Computed values

crystal; system; method; log10(θ) at adsorption-desorption equilibrium for the intact molecule, 250 °C, reactions ignored
bare Mo(110); benzenethiol adsorbed, 1.12 nm² cell, gas at 10 Pa; transition-state theory on r2SCAN+rVV10; 0.0